Formula & Case & Functional & Remark & Result \\
\hline
Sn in place of one Si atom 0.7 Å below the Si/Ti-terminated TiSi(210) surface & axes b < c < a & RPBE on rescaled rev-vdW-DF2 geometries & the same calculation in rev-vdW-DF2 missed its lab check on pure metals & substitution energy (Sn taken from solid α-Sn, Si returned to solid Si) 0.99 eV; segregation energy (from the like site 5.0 Å deep, negative if this site is favored) -1.06 eV \\
Si-terminated C49-TiSi$_{2}$(021) with Ir in place of one Si atom 0.3 Å below the surface & axis setting a < c < b & r2SCAN+rVV10 on rescaled rev-vdW-DF2 geometries & the same calculation in rev-vdW-DF2 missed its lab check on pure metals; the real surface would probably be partly covered by its own adatoms & substitution energy (Ir taken from solid Ir, Si returned to solid Si) 0.14 eV; segregation energy (from the like site 5.1 Å deep, negative if this site is favored) 0.00 eV \\
Ir substituting for one Ni atom at a depth of 3.8 Å in Si-terminated NiSi$_{2}$(111) & - & RPBE on rescaled rev-vdW-DF2 geometries & the same calculation in rev-vdW-DF2 missed its lab check on pure metals & substitution energy (Ir taken from solid Ir, Ni returned to ferromagnetic solid Ni) -0.73 eV \\
S substituting for one Si atom in the top layer of the Ni/Si-terminated NiSi(010) surface & indexed with b < a < c & RPBE on rescaled rev-vdW-DF2 geometries & the same calculation in rev-vdW-DF2 missed its lab check on pure metals & substitution energy (S taken from gaseous H2S minus H2, Si returned to solid Si) -0.35 eV; segregation energy (from the like site 5.0 Å deep, negative if this site is favored) -1.79 eV \\
Zr in place of one Si atom 0.5 Å below the Si-terminated tetragonal WSi2(112) surface & Zr relaxes off the site & rev-vdW-DF2 & this method missed its lab check on pure metals & substitution energy (Zr taken from solid Zr, Si returned to solid Si) -0.25 eV; segregation energy (from the like site 4.4 Å deep, negative if this site is favored) -1.56 eV \\
Nb in place of one Ni atom 1.4 Å below the Al-terminated NiAl(100) surface & - & RPBE on rescaled rev-vdW-DF2 geometries & the same calculation in rev-vdW-DF2 missed its lab check on pure metals; the clean slab may be magnetic; metastable, as a structure with a displaced host atom lies lower & substitution energy (Nb taken from solid Nb, Ni returned to ferromagnetic solid Ni) 1.43 eV \\
S substituting for one Ru atom in the top layer of the Al/Ru-terminated RuAl(110) surface & off-site relaxation of S & RPBE on rescaled rev-vdW-DF2 geometries & the same calculation in rev-vdW-DF2 missed its lab check on pure metals; metastable, as the impurity lies lower away from the site & substitution energy (S taken from gaseous H2S minus H2, Ru returned to solid Ru) -0.66 eV; segregation energy (from the like site 4.2 Å deep, negative if this site is favored) -2.52 eV \\
B substituting for one Ni atom 2.0 Å beneath the (111) surface of ferromagnetic Ni & - & rev-vdW-DF2 & this method missed its lab check on pure metals & substitution energy (B taken from gaseous BH3 minus 3/2 H2, Ni returned to ferromagnetic solid Ni) -0.53 eV; segregation energy (from the like site 4.0 Å deep, negative if this site is favored) -0.14 eV \\
Sc substituting for one Co atom 4.0 Å beneath the (0001) surface of ferromagnetic Co & - & r2SCAN+rVV10 on rescaled rev-vdW-DF2 geometries & the same calculation in rev-vdW-DF2 missed its lab check on pure metals & substitution energy (Sc taken from solid Sc, Co returned to ferromagnetic solid Co) 0.55 eV \\
S substituting for one Si atom in the top layer of the Co/Si-terminated CoSi$_{2}$(110) surface & - & RPBE on rescaled rev-vdW-DF2 geometries & the same calculation in rev-vdW-DF2 missed its lab check on pure metals & substitution energy (S taken from gaseous H2S minus H2, Si returned to solid Si) -0.11 eV; segregation energy (from the like site 3.8 Å deep, negative if this site is favored) -1.46 eV \\
substitutional Sc atom in the top layer of Cu(111) & - & RPBE on rescaled rev-vdW-DF2 geometries & the same calculation in rev-vdW-DF2 missed its lab check on pure metals & substitution energy (Sc taken from solid Sc, Cu returned to solid Cu) -0.47 eV; segregation energy (from the like site 4.1 Å deep, negative if this site is favored) -0.30 eV \\
one Nb-for-Si substitution 1.5 Å deep in IrSi(011) with Si termination & indexed with b < a < c & r2SCAN+rVV10 on rescaled rev-vdW-DF2 geometries & the same calculation in rev-vdW-DF2 missed its lab check on pure metals; a whole plane shifted sideways, so it may depend on the slab's size & substitution energy (Nb taken from solid Nb, Si returned to solid Si) 1.26 eV \\